{"formula": "K₃Ag₂AuCl₆", "sg": "C2/m, #12", "xc": "BEEF-vdW", "remark": "doubtful: it relaxed to a cell whose proportions differ from the given one's by over 8%", "volume [Å³ per atom]": 39.1}